Simulation summary

With r²SCAN+rVV10, we obtain for the Al(111) [Fm-3m]/SrPd2(111) [Fd-3m] interface a work of separation of 2.53 J m-2, a minimum atom–atom distance between film and substrate of 2.48 Å and an interfacial contact potential of 1.14 eV.